First-principles data

crystal & symmetry & system & theory & anti-site defect concentration at T = 1000 K (MLIP-trained CE) [%] & ordering energy from an MLIP-based cluster expansion [meV/atom] \\
\hline
CdSnAs & R$\bar{3}$m & pair: Cd Sn & PET-MAD, in a cluster expansion on structures that the potential relaxed and DFT didn't & 0.1 & 185 \\